Relaxed structures from a DFT study of Y on Mo's site beside an adatom of H in free-standing monolayer 2H-MoS2

They can include metastable forms and reference structures, such as a clean host or a free molecule. Learned potentials proposed many of the starting structures, and made any amorphous part.

A slab (HMo35S72Y, charge +2, net moment 2 μB), relaxed in r2SCAN+rVV10:
109
Lattice="19.0338 0 0 -9.5169 16.4837 0 0 0 19" pbc="T T F"
S 6.353 1.837 7.338
S 9.512 1.833 7.342
S 0.004 2.111 7.272
S 4.769 4.582 7.338
S 7.929 4.577 7.343
S 11.09 4.577 7.342
S 14.253 4.587 7.339
S -1.621 4.686 7.324
S 1.612 4.703 7.321
S 6.344 7.319 7.342
S 9.51 7.314 7.342
S 12.679 7.32 7.338
S -3.184 7.352 7.334
S -0.002 7.372 7.335
S 3.18 7.354 7.341
S -4.741 10.049 7.334
S 11.099 10.048 7.339
S -1.578 10.077 7.338
S 1.583 10.08 7.344
S -6.268 12.735 7.324
S 6.268 12.736 7.346
S -3.132 12.795 7.335
S 0.005 12.813 7.344
S -7.685 15.43 7.273
S -4.638 15.527 7.321
S 4.648 15.542 7.346
S -1.557 15.559 7.341
S 3.156 1.821 7.354
S 12.665 1.835 7.351
S 15.845 1.833 7.358
S 7.922 10.049 7.351
S 4.741 10.052 7.351
S 3.141 12.802 7.355
S 9.511 12.805 7.358
S 7.696 15.432 7.363
S 1.56 15.563 7.351
Y 0.032 0.017 8.799
Mo 6.39 0.001 8.898
Mo 9.512 0.004 8.908
Mo 12.636 0 8.919
Mo 4.754 2.744 8.892
Mo 7.931 2.746 8.901
Mo 11.085 2.751 8.906
Mo 14.255 2.759 8.902
Mo -1.613 2.884 8.881
Mo 1.596 2.911 8.878
Mo 3.196 5.532 8.898
Mo 6.344 5.494 8.901
Mo 9.51 5.49 8.901
Mo 12.675 5.497 8.899
Mo 15.831 5.536 8.896
Mo -0.005 5.557 8.893
Mo 4.761 8.235 8.908
Mo 7.925 8.223 8.906
Mo 11.099 8.227 8.899
Mo 14.269 8.237 8.899
Mo -1.591 8.26 8.9
Mo 1.586 8.261 8.905
Mo 6.318 10.942 8.919
Mo 12.71 10.941 8.896
Mo -3.159 10.974 8.9
Mo 0 10.988 8.907
Mo 3.159 10.975 8.914
Mo 9.518 10.964 8.902
Mo -7.825 13.643 8.881
Mo 7.827 13.599 8.911
Mo -4.707 13.699 8.894
Mo -1.569 13.726 8.905
Mo 1.567 13.731 8.914
Mo 4.712 13.709 8.918
Mo -6.197 16.409 8.879
Mo 6.175 16.461 8.911
S 3.144 1.814 10.412
S 15.853 1.851 10.435
S 9.531 12.802 10.435
S 6.343 1.838 10.456
S 9.507 1.837 10.468
S 12.666 1.849 10.467
S 0.002 2.061 10.451
S 4.764 4.573 10.456
S 7.928 4.576 10.46
S 11.091 4.582 10.462
S 14.256 4.592 10.458
S -1.615 4.67 10.456
S 1.605 4.681 10.46
S -3.184 7.348 10.462
S 3.176 7.344 10.467
S 6.345 7.313 10.468
S 9.515 7.313 10.462
S 12.681 7.32 10.46
S -0.005 7.362 10.464
S 4.737 10.042 10.478
S 7.935 10.043 10.467
S 11.105 10.049 10.458
S -4.745 10.051 10.462
S -1.584 10.074 10.467
S 1.577 10.073 10.474
S -6.279 12.748 10.457
S 6.272 12.738 10.49
S -3.143 12.797 10.464
S -0.004 12.811 10.474
S 3.138 12.8 10.478
S -7.73 15.453 10.451
S -4.66 15.531 10.46
S 4.651 15.545 10.49
S 7.758 15.467 10.457
S -1.568 15.561 10.467
S 1.549 15.564 10.478
H 7.363 15.237 11.728

A slab (HMo35S72Y, charge +2), relaxed in r2SCAN+rVV10:
109
Lattice="19.0338 0 0 -9.5169 16.4837 0 0 0 19" pbc="T T F"
S 6.346 1.838 7.333
S 9.511 1.832 7.331
S 12.662 1.835 7.335
S 15.85 1.85 7.339
S 0.007 2.118 7.283
S 4.765 4.575 7.334
S 7.925 4.575 7.334
S 11.089 4.579 7.331
S 14.254 4.586 7.329
S -1.624 4.69 7.321
S 1.607 4.71 7.311
S 6.343 7.319 7.332
S 9.511 7.312 7.331
S 12.678 7.318 7.326
S -3.183 7.356 7.324
S -0.001 7.375 7.327
S 3.179 7.353 7.332
S -4.737 10.047 7.323
S 7.92 10.046 7.334
S 11.1 10.049 7.328
S -1.577 10.077 7.328
S 1.584 10.082 7.331
S 4.744 10.052 7.335
S -6.267 12.731 7.32
S 6.279 12.739 7.336
S -3.129 12.794 7.325
S 0.008 12.813 7.331
S 3.143 12.802 7.336
S 9.528 12.799 7.338
S -7.679 15.431 7.282
S -4.633 15.519 7.31
S 4.656 15.55 7.336
S -1.558 15.559 7.331
S 1.562 15.564 7.335
S 3.134 1.809 7.364
S 7.729 15.452 7.394
Y 0.075 0.041 8.835
Mo 9.513 0.003 8.896
Mo 12.637 0.003 8.903
Mo 4.746 2.739 8.89
Mo 7.931 2.744 8.893
Mo 11.086 2.752 8.894
Mo 14.252 2.755 8.888
Mo -1.624 2.883 8.874
Mo 1.59 2.937 8.885
Mo 3.193 5.532 8.892
Mo 6.343 5.495 8.893
Mo 9.508 5.488 8.891
Mo 12.675 5.498 8.888
Mo 15.829 5.543 8.888
Mo -0.005 5.563 8.888
Mo 4.76 8.235 8.896
Mo 7.928 8.223 8.894
Mo 11.1 8.227 8.888
Mo 14.267 8.236 8.889
Mo -1.59 8.261 8.891
Mo 1.588 8.266 8.895
Mo 6.322 10.941 8.902
Mo 12.715 10.935 8.886
Mo -3.157 10.974 8.891
Mo 0.002 10.989 8.895
Mo 3.162 10.978 8.899
Mo 9.513 10.963 8.887
Mo -7.834 13.635 8.872
Mo 7.85 13.612 8.893
Mo -4.701 13.696 8.886
Mo -1.563 13.724 8.894
Mo 1.572 13.732 8.899
Mo 4.713 13.709 8.9
Mo -6.178 16.39 8.884
Mo -3.129 16.481 8.891
Mo 6.197 16.473 8.893
S 3.13 1.806 10.408
S 6.343 1.837 10.449
S 15.853 1.863 10.425
S 4.764 4.572 10.449
S 14.254 4.588 10.446
S -1.621 4.675 10.446
S 11.102 10.049 10.445
S -6.278 12.741 10.444
S 9.541 12.795 10.425
S 7.761 15.469 10.432
S 9.51 1.835 10.456
S 12.664 1.846 10.455
S 0.005 2.089 10.462
S 7.927 4.575 10.45
S 11.091 4.583 10.45
S 1.602 4.702 10.465
S 3.177 7.348 10.458
S 6.345 7.316 10.457
S 9.516 7.312 10.45
S 12.678 7.319 10.451
S -3.185 7.353 10.454
S -0.004 7.369 10.457
S -4.741 10.048 10.454
S 4.741 10.046 10.463
S 7.931 10.043 10.455
S -1.581 10.075 10.457
S 1.581 10.08 10.462
S 6.281 12.743 10.464
S -3.136 12.794 10.455
S 0.003 12.812 10.461
S 3.142 12.802 10.463
S -7.704 15.442 10.462
S -4.643 15.519 10.464
S 4.66 15.549 10.464
S -1.564 15.559 10.456
S 1.555 15.565 10.463
H 7.404 15.263 11.718

A slab (HMo35S72Y, charge +2, net moment 2 μB), relaxed in r2SCAN+rVV10:
109
Lattice="19.0338 0 0 -9.5169 16.4837 0 0 0 19" pbc="T T F"
S 0 2.081 7.639
S 7.714 15.443 7.639
S 3.186 1.828 7.721
S 6.366 1.835 7.707
S 9.522 1.833 7.697
S 12.684 1.837 7.693
S 15.884 1.818 7.709
S 4.779 4.584 7.696
S 7.943 4.578 7.697
S 11.106 4.576 7.697
S 14.268 4.58 7.693
S -1.607 4.691 7.678
S 1.62 4.677 7.682
S 6.354 7.32 7.693
S 9.523 7.315 7.697
S 12.69 7.321 7.697
S -3.178 7.351 7.697
S 0.001 7.369 7.692
S 3.182 7.351 7.69
S -4.743 10.056 7.707
S -1.585 10.082 7.703
S 1.578 10.078 7.695
S 4.741 10.051 7.69
S 7.936 10.052 7.695
S 11.11 10.052 7.707
S 6.276 12.742 7.682
S -6.284 12.752 7.719
S -3.152 12.809 7.719
S -0.008 12.815 7.703
S 3.135 12.798 7.692
S 9.527 12.809 7.721
S -7.682 15.424 7.687
S -4.669 15.549 7.719
S 4.65 15.529 7.678
S -1.564 15.562 7.707
S 1.561 15.56 7.697
Mo 14.285 2.741 9.247
Mo -1.589 2.897 9.236
Mo 1.616 2.875 9.242
Mo 0.006 5.55 9.25
Mo 7.835 13.647 9.242
Mo 4.713 13.703 9.25
Mo 6.213 16.411 9.235
Y -9.48 16.462 9.168
Mo 6.396 0.004 9.275
Mo 9.522 0.004 9.263
Mo 12.651 0.002 9.254
Mo 11.104 2.745 9.256
Mo 4.776 2.758 9.261
Mo 7.948 2.752 9.261
Mo 3.201 5.534 9.252
Mo 6.358 5.497 9.254
Mo 9.524 5.49 9.256
Mo 12.691 5.494 9.256
Mo 15.84 5.526 9.254
Mo 4.764 8.238 9.254
Mo 7.935 8.228 9.254
Mo 11.107 8.224 9.261
Mo 14.274 8.235 9.263
Mo -1.587 8.26 9.261
Mo 1.591 8.259 9.256
Mo 6.324 10.943 9.252
Mo 12.711 10.942 9.275
Mo -3.161 10.977 9.273
Mo 0 10.989 9.265
Mo 3.16 10.976 9.256
Mo 9.516 10.967 9.261
Mo -7.853 13.621 9.287
Mo -4.722 13.715 9.286
Mo -1.571 13.732 9.273
Mo 1.57 13.727 9.261
Mo -6.206 16.474 9.287
S 9.527 1.838 10.822
S 12.693 1.838 10.811
S 15.894 1.812 10.768
S 3.179 1.86 10.803
S 6.369 1.85 10.824
S 0.005 2.043 10.816
S 4.777 4.594 10.815
S 7.942 4.583 10.816
S 11.107 4.576 10.814
S 14.271 4.572 10.811
S -1.601 4.672 10.815
S 1.615 4.666 10.814
S -3.176 7.341 10.821
S 3.184 7.348 10.818
S 6.353 7.321 10.815
S 9.518 7.313 10.816
S 12.689 7.313 10.822
S 0.004 7.359 10.82
S -4.74 10.042 10.834
S 7.927 10.049 10.815
S 11.099 10.042 10.824
S -1.578 10.074 10.831
S 1.585 10.074 10.823
S 4.745 10.052 10.818
S -6.282 12.732 10.848
S -3.141 12.802 10.84
S 0.004 12.812 10.831
S 3.145 12.8 10.82
S 6.283 12.751 10.814
S 9.496 12.799 10.803
S 4.67 15.534 10.815
S 7.75 15.457 10.816
S -4.651 15.558 10.848
S -1.551 15.567 10.834
S 1.571 15.563 10.821
S -7.624 15.389 11.04
H -8.782 16.054 11.361

A slab (HMo35S72Y), relaxed in r2SCAN+rVV10:
109
Lattice="19.0338 0 0 -9.5169 16.4837 0 0 0 19" pbc="T T F"
S 0.003 2.097 7.295
S 1.609 4.692 7.348
S -7.698 15.438 7.296
S 3.16 1.822 7.38
S 6.35 1.832 7.364
S 9.511 1.831 7.369
S 12.667 1.832 7.373
S 15.843 1.838 7.375
S 4.763 4.582 7.363
S 7.927 4.576 7.367
S 11.091 4.577 7.366
S 14.257 4.588 7.363
S -1.617 4.677 7.353
S 6.342 7.319 7.369
S 9.51 7.316 7.366
S 12.682 7.321 7.364
S -3.18 7.354 7.356
S -0.001 7.371 7.357
S 3.178 7.355 7.362
S -4.738 10.053 7.357
S -1.577 10.078 7.362
S 1.583 10.08 7.367
S 4.739 10.055 7.369
S 7.92 10.052 7.373
S 11.104 10.052 7.364
S -6.278 12.746 7.355
S 6.28 12.746 7.37
S -3.134 12.796 7.358
S 0.005 12.813 7.367
S 3.144 12.803 7.372
S 9.515 12.797 7.375
S 7.715 15.443 7.377
S -4.648 15.529 7.35
S 4.659 15.546 7.369
S -1.558 15.557 7.364
S 1.561 15.559 7.37
Y 0.035 0.017 8.836
Mo 4.756 2.745 8.915
Mo 7.927 2.746 8.924
Mo 11.089 2.75 8.927
Mo 14.258 2.757 8.921
Mo -1.616 2.86 8.902
Mo 1.591 2.889 8.901
Mo -3.198 5.541 8.917
Mo 3.191 5.538 8.92
Mo 6.343 5.49 8.924
Mo 9.51 5.49 8.924
Mo 12.677 5.495 8.921
Mo -0.003 5.56 8.915
Mo -4.759 8.241 8.921
Mo 4.756 8.239 8.929
Mo 7.927 8.226 8.927
Mo 11.098 8.229 8.921
Mo -1.589 8.26 8.922
Mo 1.585 8.261 8.926
Mo -6.316 10.943 8.918
Mo 6.314 10.943 8.935
Mo -3.157 10.976 8.923
Mo 0.001 10.989 8.928
Mo 3.159 10.978 8.933
Mo 9.517 10.966 8.922
Mo 7.855 13.619 8.925
Mo -7.854 13.653 8.905
Mo -4.703 13.699 8.917
Mo -1.569 13.725 8.927
Mo 1.571 13.729 8.933
Mo 4.713 13.708 8.933
Mo -6.219 16.414 8.903
Mo -3.124 16.477 8.921
Mo -0.003 16.482 8.93
Mo 3.118 16.479 8.936
Mo 6.203 16.469 8.923
S 3.147 1.815 10.433
S 6.341 1.832 10.477
S 9.508 1.835 10.485
S 12.67 1.843 10.484
S 15.853 1.851 10.453
S -0.002 2.057 10.48
S 4.758 4.574 10.476
S 7.927 4.576 10.481
S 11.094 4.581 10.482
S 14.262 4.591 10.475
S -1.613 4.661 10.469
S 1.602 4.673 10.477
S -3.18 7.349 10.483
S 3.174 7.346 10.488
S 6.343 7.315 10.484
S 9.514 7.316 10.482
S 12.684 7.322 10.478
S -0.004 7.362 10.485
S 4.737 10.048 10.496
S 7.931 10.049 10.483
S -4.742 10.054 10.484
S -1.582 10.075 10.487
S 1.578 10.075 10.492
S 11.108 10.053 10.476
S 6.284 12.747 10.495
S -6.288 12.756 10.47
S -3.143 12.797 10.486
S -0.002 12.811 10.492
S 3.143 12.802 10.495
S 9.532 12.797 10.457
S -7.736 15.455 10.483
S -4.668 15.533 10.478
S 4.665 15.549 10.495
S 7.765 15.469 10.484
S -1.567 15.558 10.489
S 1.554 15.56 10.496
H 7.269 15.187 11.705

A slab (HMo35S72Y, net moment 2 μB), relaxed in r2SCAN+rVV10:
109
Lattice="19.0338 0 0 -9.5169 16.4837 0 0 0 19" pbc="T T F"
S -0.006 2.079 7.293
S -1.612 4.677 7.34
S 1.605 4.677 7.336
S -3.181 7.352 7.348
S -0.001 7.367 7.346
S 3.178 7.351 7.348
S -4.744 10.059 7.349
S -1.58 10.079 7.349
S -3.143 12.8 7.35
S -7.724 15.453 7.296
S -4.667 15.532 7.347
S 3.155 1.82 7.381
S 6.349 1.83 7.354
S 9.513 1.83 7.357
S 12.675 1.832 7.362
S 15.865 1.831 7.381
S 4.762 4.577 7.354
S 7.928 4.575 7.355
S 11.095 4.576 7.356
S 14.261 4.582 7.355
S 6.344 7.319 7.355
S 9.512 7.317 7.355
S 12.683 7.322 7.354
S 1.583 10.08 7.351
S 4.744 10.057 7.355
S 7.923 10.056 7.364
S 11.104 10.056 7.36
S -6.297 12.762 7.358
S 0.004 12.814 7.353
S 3.15 12.804 7.359
S 6.3 12.76 7.363
S 9.519 12.798 7.378
S 4.666 15.54 7.354
S 7.738 15.465 7.367
S -1.563 15.557 7.353
S 1.566 15.561 7.359
Y 0.049 0.022 8.893
Mo 4.76 2.743 8.909
Mo 7.929 2.746 8.912
Mo 11.092 2.748 8.916
Mo 14.262 2.753 8.915
Mo -1.605 2.888 8.905
Mo 1.602 2.891 8.905
Mo -3.195 5.536 8.909
Mo 3.187 5.534 8.908
Mo 6.343 5.491 8.911
Mo 9.512 5.489 8.912
Mo 12.68 5.495 8.911
Mo -0.003 5.556 8.907
Mo -4.761 8.242 8.91
Mo 4.756 8.239 8.913
Mo 7.928 8.226 8.915
Mo 11.099 8.228 8.913
Mo -1.589 8.261 8.909
Mo 1.587 8.26 8.91
Mo -6.318 10.95 8.914
Mo 6.316 10.947 8.923
Mo -3.159 10.978 8.912
Mo 0.002 10.989 8.913
Mo 3.161 10.977 8.917
Mo 9.517 10.965 8.92
Mo 7.874 13.624 8.933
Mo -7.876 13.656 8.918
Mo -4.71 13.704 8.913
Mo -1.571 13.725 8.914
Mo 1.573 13.727 8.919
Mo 4.717 13.709 8.923
Mo -6.228 16.415 8.911
Mo 6.2 16.441 8.918
Mo -3.13 16.476 8.913
Mo -0.002 16.481 8.917
Mo 3.128 16.48 8.926
S 3.152 1.823 10.436
S 15.867 1.844 10.442
S 6.346 1.832 10.468
S 9.509 1.833 10.472
S 12.674 1.841 10.475
S -0.005 2.076 10.514
S 4.759 4.576 10.464
S 7.927 4.576 10.468
S 11.095 4.58 10.469
S 14.263 4.588 10.467
S -1.609 4.675 10.474
S 1.603 4.674 10.477
S 3.175 7.346 10.472
S 6.342 7.315 10.47
S 9.514 7.314 10.471
S 12.685 7.321 10.468
S -3.18 7.351 10.471
S -0.002 7.364 10.472
S 4.737 10.048 10.481
S 7.925 10.047 10.475
S -4.742 10.056 10.475
S -1.58 10.076 10.473
S 1.58 10.075 10.476
S 11.11 10.05 10.47
S 6.289 12.748 10.488
S -6.294 12.762 10.471
S -3.143 12.798 10.476
S -0.001 12.81 10.477
S 3.145 12.799 10.481
S 9.534 12.785 10.469
S -7.729 15.46 10.524
S -4.669 15.534 10.478
S 4.663 15.539 10.494
S 7.771 15.466 10.5
S -1.567 15.557 10.476
S 1.557 15.559 10.481
H 7.238 15.183 11.707

A slab (HMo35S72Y), relaxed in r2SCAN+rVV10:
109
Lattice="19.0338 0 0 -9.5169 16.4837 0 0 0 19" pbc="T T F"
S -0.001 2.079 7.648
S 7.721 15.439 7.649
S 3.198 1.836 7.735
S 6.367 1.831 7.728
S 9.524 1.83 7.721
S 12.687 1.831 7.714
S 15.882 1.825 7.728
S 4.775 4.588 7.718
S 7.943 4.577 7.718
S 11.109 4.576 7.719
S 14.275 4.582 7.716
S -1.604 4.685 7.706
S 1.617 4.662 7.711
S 6.351 7.322 7.716
S 9.525 7.316 7.718
S 12.694 7.32 7.723
S -3.176 7.354 7.72
S 0.002 7.367 7.714
S 3.177 7.351 7.71
S -4.74 10.06 7.729
S -1.587 10.083 7.727
S 1.574 10.079 7.718
S 4.736 10.052 7.709
S 7.932 10.053 7.715
S 11.113 10.054 7.728
S 6.276 12.744 7.703
S -6.286 12.756 7.742
S -3.156 12.813 7.74
S -0.01 12.815 7.725
S 3.133 12.797 7.71
S 9.528 12.804 7.733
S -7.697 15.427 7.693
S 4.657 15.531 7.699
S -4.687 15.558 7.743
S -1.568 15.559 7.726
S 1.559 15.557 7.716
Mo 6.235 16.417 9.248
Y -9.477 16.475 9.172
Mo 3.278 0.014 9.302
Mo 6.395 -0.001 9.293
Mo 11.11 2.746 9.275
Mo 14.283 2.743 9.265
Mo 1.629 2.839 9.261
Mo 4.78 2.76 9.28
Mo 7.947 2.752 9.279
Mo -1.58 2.876 9.253
Mo -3.187 5.533 9.275
Mo 3.195 5.539 9.272
Mo 6.359 5.496 9.273
Mo 9.525 5.49 9.275
Mo 12.693 5.49 9.276
Mo 0.006 5.553 9.271
Mo -4.756 8.239 9.285
Mo 4.758 8.24 9.273
Mo 7.936 8.23 9.273
Mo 11.107 8.226 9.28
Mo -1.585 8.26 9.283
Mo 1.589 8.259 9.277
Mo -6.32 10.943 9.295
Mo 6.318 10.943 9.268
Mo -3.162 10.982 9.295
Mo -0.003 10.991 9.285
Mo 3.157 10.978 9.275
Mo 9.515 10.969 9.276
Mo -7.867 13.635 9.295
Mo -4.725 13.719 9.304
Mo -1.574 13.732 9.293
Mo 1.57 13.726 9.28
Mo 4.707 13.7 9.266
Mo 7.849 13.655 9.252
Mo 0.003 16.482 9.282
Mo 3.132 16.477 9.271
S 6.369 1.845 10.839
S 9.529 1.836 10.836
S 12.697 1.831 10.827
S 15.894 1.814 10.782
S 3.192 1.868 10.826
S 0.007 2.031 10.836
S 1.614 4.65 10.825
S 4.774 4.596 10.83
S 7.942 4.582 10.833
S 11.109 4.574 10.832
S 14.278 4.571 10.829
S -1.597 4.662 10.829
S -3.173 7.343 10.843
S 3.18 7.348 10.838
S 6.351 7.323 10.829
S 9.519 7.315 10.833
S 12.69 7.313 10.838
S 0.006 7.358 10.841
S 11.098 10.048 10.839
S -1.579 10.075 10.85
S 1.583 10.076 10.841
S 4.743 10.054 10.835
S 7.924 10.053 10.828
S 0.003 12.814 10.848
S 3.146 12.8 10.837
S 6.288 12.757 10.821
S 9.497 12.801 10.813
S 4.682 15.536 10.825
S 7.762 15.455 10.824
S 1.571 15.56 10.839
S -4.74 10.047 10.854
S -6.292 12.742 10.857
S -3.147 12.808 10.859
S -4.67 15.569 10.857
S -1.555 15.565 10.853
S -7.643 15.405 11.048
H -8.83 16.023 11.352

A slab (HMo35S72Y, charge +1, net moment 1 μB), relaxed in r2SCAN+rVV10:
109
Lattice="19.0338 0 0 -9.5169 16.4837 0 0 0 19" pbc="T T F"
S 6.351 1.835 7.349
S -0.002 2.087 7.286
S 4.764 4.583 7.346
S 7.928 4.576 7.349
S 11.09 4.577 7.349
S 14.255 4.588 7.345
S -1.617 4.676 7.339
S 1.608 4.682 7.333
S 6.343 7.319 7.35
S 9.51 7.316 7.349
S 12.681 7.32 7.345
S -3.181 7.351 7.341
S -0.001 7.368 7.341
S 3.177 7.35 7.346
S -4.739 10.051 7.342
S -1.577 10.076 7.345
S 1.582 10.078 7.349
S 11.1 10.052 7.346
S -6.265 12.74 7.333
S 6.271 12.743 7.346
S -3.134 12.797 7.344
S 0.004 12.814 7.35
S -7.694 15.428 7.281
S -4.65 15.532 7.333
S -1.56 15.559 7.347
S 3.166 1.819 7.366
S 9.51 1.833 7.351
S 12.666 1.835 7.356
S 15.845 1.838 7.364
S 4.741 10.053 7.353
S 7.924 10.054 7.355
S 3.142 12.803 7.356
S 9.521 12.815 7.368
S 7.721 15.447 7.376
S 4.654 15.547 7.351
S 1.559 15.562 7.354
Y 0.059 0.017 8.846
Mo 9.512 0.002 8.913
Mo 12.634 -0.001 8.921
Mo 4.758 2.75 8.902
Mo 7.93 2.748 8.908
Mo 11.087 2.751 8.911
Mo 14.256 2.76 8.907
Mo -1.611 2.868 8.892
Mo 1.595 2.885 8.894
Mo 3.191 5.532 8.905
Mo 6.344 5.492 8.907
Mo 9.51 5.491 8.907
Mo 12.675 5.496 8.905
Mo 15.832 5.537 8.903
Mo -0.003 5.556 8.902
Mo 4.757 8.237 8.911
Mo 7.926 8.227 8.909
Mo 11.099 8.229 8.905
Mo 14.271 8.238 8.905
Mo -1.589 8.258 8.906
Mo 1.586 8.259 8.909
Mo 6.319 10.945 8.919
Mo 12.713 10.943 8.903
Mo -3.157 10.975 8.907
Mo 0.001 10.989 8.911
Mo 3.159 10.976 8.915
Mo 9.518 10.969 8.906
Mo -7.815 13.642 8.894
Mo 7.823 13.611 8.913
Mo -4.705 13.701 8.904
Mo -1.569 13.727 8.911
Mo 1.57 13.73 8.917
Mo 4.712 13.709 8.918
Mo -6.204 16.425 8.894
Mo -3.127 16.478 8.907
Mo 6.188 16.467 8.913
S 3.158 1.815 10.427
S 15.849 1.853 10.441
S 9.534 12.81 10.437
S 6.345 1.836 10.462
S 9.507 1.837 10.471
S 12.667 1.846 10.47
S -0.003 2.059 10.481
S 4.761 4.579 10.463
S 7.928 4.577 10.465
S 11.091 4.582 10.466
S 14.257 4.592 10.463
S -1.614 4.666 10.459
S 1.604 4.67 10.467
S -3.182 7.348 10.468
S 3.175 7.344 10.471
S 6.344 7.315 10.469
S 9.514 7.316 10.465
S 12.681 7.321 10.464
S -0.003 7.361 10.47
S 4.738 10.045 10.478
S 7.933 10.049 10.469
S -4.743 10.051 10.468
S -1.581 10.073 10.471
S 1.578 10.074 10.475
S 11.104 10.052 10.462
S -6.273 12.747 10.467
S 6.271 12.741 10.49
S -3.141 12.797 10.471
S -0.002 12.812 10.476
S 3.14 12.801 10.479
S -7.721 15.441 10.488
S -4.664 15.535 10.471
S 4.655 15.548 10.486
S 7.759 15.468 10.465
S -1.566 15.56 10.474
S 1.551 15.563 10.48
H 7.326 15.217 11.719

A slab (HMo35S72Y, charge +1, net moment 3 μB), relaxed in r2SCAN+rVV10:
109
Lattice="19.0338 0 0 -9.5169 16.4837 0 0 0 19" pbc="T T F"
S 6.349 1.833 7.338
S 9.511 1.832 7.341
S 12.672 1.834 7.35
S -0.008 2.078 7.281
S 4.763 4.58 7.338
S 7.928 4.576 7.34
S 11.092 4.576 7.341
S 14.257 4.583 7.341
S -1.614 4.672 7.33
S 1.604 4.673 7.325
S -3.182 7.348 7.334
S 3.177 7.348 7.336
S 6.343 7.319 7.34
S 9.51 7.316 7.341
S 12.681 7.32 7.337
S -0.002 7.364 7.333
S -4.743 10.052 7.334
S -1.579 10.076 7.334
S 1.583 10.078 7.338
S 4.743 10.055 7.344
S 7.925 10.055 7.349
S 11.099 10.054 7.34
S -6.277 12.748 7.329
S -3.14 12.799 7.334
S 0.003 12.814 7.339
S 3.146 12.805 7.348
S 6.279 12.75 7.341
S -7.72 15.437 7.28
S -4.667 15.535 7.325
S 4.665 15.545 7.342
S -1.563 15.559 7.336
S 1.563 15.563 7.345
S 3.159 1.823 7.362
S 15.857 1.832 7.37
S 9.516 12.815 7.369
S 7.736 15.455 7.365
Y 0.055 0.031 8.881
Mo 9.512 0.001 8.902
Mo 4.761 2.747 8.894
Mo 7.929 2.746 8.898
Mo 11.088 2.748 8.903
Mo 14.257 2.757 8.904
Mo -1.609 2.883 8.897
Mo 1.602 2.886 8.893
Mo 3.188 5.531 8.896
Mo 6.344 5.492 8.897
Mo 9.51 5.489 8.898
Mo 12.676 5.496 8.898
Mo 15.836 5.532 8.897
Mo -0.004 5.551 8.896
Mo 4.757 8.236 8.901
Mo 7.925 8.227 8.901
Mo 11.099 8.228 8.897
Mo 14.27 8.238 8.896
Mo -1.59 8.259 8.896
Mo 1.586 8.258 8.898
Mo 6.32 10.948 8.912
Mo 12.71 10.946 8.897
Mo -3.159 10.976 8.896
Mo 0 10.988 8.9
Mo 3.159 10.976 8.906
Mo 9.517 10.967 8.903
Mo -7.824 13.647 8.896
Mo 7.825 13.613 8.916
Mo -4.711 13.703 8.896
Mo -1.571 13.727 8.899
Mo 1.569 13.73 8.906
Mo 4.716 13.711 8.913
Mo -6.215 16.426 8.894
Mo -3.132 16.478 8.896
Mo 3.125 16.481 8.914
Mo 6.186 16.452 8.916
S 3.158 1.822 10.425
S 15.857 1.85 10.439
S 9.532 12.805 10.439
S 6.346 1.834 10.453
S 9.506 1.834 10.46
S 12.667 1.844 10.464
S -0.004 2.074 10.505
S 4.762 4.578 10.453
S 7.927 4.576 10.455
S 11.091 4.58 10.457
S 14.257 4.591 10.458
S -1.612 4.672 10.463
S 1.604 4.67 10.464
S -3.182 7.349 10.458
S 3.175 7.344 10.461
S 6.343 7.314 10.459
S 9.513 7.314 10.456
S 12.682 7.321 10.456
S -0.003 7.362 10.46
S 4.737 10.045 10.468
S 7.931 10.047 10.463
S -4.743 10.052 10.458
S -1.582 10.075 10.46
S 1.578 10.073 10.464
S 11.105 10.05 10.457
S -6.276 12.75 10.463
S 6.271 12.741 10.488
S -3.142 12.798 10.46
S -0.003 12.811 10.464
S 3.138 12.8 10.469
S -7.722 15.442 10.505
S -4.669 15.536 10.464
S 4.654 15.542 10.489
S 7.76 15.469 10.483
S -1.569 15.56 10.461
S 1.551 15.562 10.469
H 7.291 15.198 11.72
